Simulation summary

At the r²SCAN+rVV10 level, a surface O atom (bonded to Si, and to Si of the adsorbate; accepting an H bond from O; 0.2 Å above the adsorbate-free surface's top heavy atom) beside the adsorbed product of the step O-H* + Si2Cl6 → O-Si(SiCl3)Cl2* + HCl (SiCl3 = trichlorosilyl) on α-SiO2(0001) (quartz) with 9.7 geminal Si–OH groups per nm² (adsorption density 0.70 nm⁻²) (remark: the product may have lower forms) shows a r(O-Si) of 1.64 Å, a bond length between surface O and adsorbate Si of 1.63 Å and a r(H···A) as hydrogen-bond acceptor from O–H of 2.00 Å.